First-principles data

O₁₄P₅Tm (C2/c) by r2SCAN => m*_DOS (electrons) 0.54 m_0, CB effective density of states at room temperature 1e+19 per cm³, CB1–CB2 separation 0.64 eV, hole effective mass 6.7 m_0, density-of-states mass md* for holes 5.0 m_0, valence band effective density of states Nv at room temperature 2.8e+20 per cm³